* Pd<sub>3</sub>Sn in No. 59, in the Ag<sub>3</sub>Sn lattice: rev-vdW-DF2 computed band gap 0.00 eV
* ordered Hf<sub>0.8</sub>Zr<sub>0.2</sub>S<sub>1.8</sub>Te<sub>0.2</sub> in No. 156: optB88-vdW average volume per atom 22.8 Å^3/atom
* WMoRhPt in No. 47: PET-OMAD-S (machine-learned potential) VRH shear modulus G 157.6 GPa, Hill-averaged Young's modulus 398.6 GPa, isotropic Poisson ratio (VRH) 0.265, polycrystalline P-wave velocity 5.482 km s⁻¹, polycrystalline shear wave velocity 3.100 km s⁻¹, elastic Debye temperature θ<sub>D</sub> 419.7 K
* RuPt2Li in P4/mmm: HSE06 (remark: doubtful: it includes the strain energy of another functional's geometry) enthalpy of formation -0.21 eV atom⁻¹
* Ni<sub>2</sub>AuGa in No. 225: GAM average volume per atom 13.6 Å^3/atom
* Ra<sub>2</sub>ZrSnO<sub>6</sub> in No. 225, +2% (001) biaxial strain: PBEsol (remark: without LO-TO splitting) highest Γ-point phonon frequency 709 cm-1
* YLuTa<sub>2</sub>O<sub>8</sub> in No. 5: MACE-MPA-0 (machine-learned potential) VRH shear modulus G 71.07 GPa, Hill-averaged Young's modulus 185.3 GPa, largest normal-mode wavenumber at the simulation cell's Brillouin-zone center 789.3 cm-1, formation energy referenced to the C2/c phases of YTaO<sub>4</sub> and LuTaO<sub>4</sub> 3.040 meV/atom, isotropic Poisson ratio (VRH) 0.304, polycrystalline P-wave velocity 5.460 km s⁻¹
* V2MnFeRu4 in I4/mmm: PET-OMat-S (machine-learned potential) B<sub>0</sub> 221 GPa
* HfRePtSe6 in P3m1: r2SCAN computed band gap 0.00 eV
* Rb2TlInO4 in P2/m, +1% biaxial strain in the (010) plane: r2SCAN softest optical mode frequency at q = 0 (negative if unstable) 70.18 cm-1, average high-frequency dielectric constant 4.209, mean long-wavelength refractive index 2.052
* Na<sub>2</sub>NiZnO<sub>4</sub> in No. 10, under uniaxial strain of +1.2% in the [100] direction: r2SCAN+rVV10 electronic DOS in a window of about ±0.2 eV centered on the Fermi energy 0.251 states/eV per atom, strain energy E<sub>s</sub> 0.861 meV/atom, uniaxial stress (tension positive) 2.406 GPa
* alpha-Mg<sub>3</sub>Sb<sub>2</sub>, under uniaxial strain of +1.5% in the [0001] direction: GLLB-SC computed band gap 1.13 eV [observed: unstrained Mg3Sb2 (hexagonal, P-3m1): band gap = 0.82 eV]